{"compound": "PuTi2O6", "space_group": "C2/m", "method": "r2SCAN", "effective mass of electrons at an angle of 3° to the crystallographic c axis [m₀]": 3.4, "electron effective mass me* along the b direction [m₀]": 15, "CB effective mass me* at 3° from the a* direction [m₀]": 17}
{"compound": "triclinic Cu6OF11", "space_group": "No. 1", "method": "r2SCAN", "effective electron mass at 2° to the [110] direction [m₀]": 1.4, "effective electron mass at 2° to the [1−10] direction [m₀]": 8.0}
{"compound": "tetragonal MgMnGa4Se8", "space_group": "No. 81", "method": "r²SCAN+rVV10", "me* in the ab plane [m₀]": 0.40, "electron effective mass along the c axis [m₀]": 0.51}
{"compound": "tetragonal CaZr(AsO4)2", "space_group": "No. 119", "method": "r2SCAN", "me* in the ab plane [m₀]": 0.52, "electron effective mass along the c axis [m₀]": 0.84}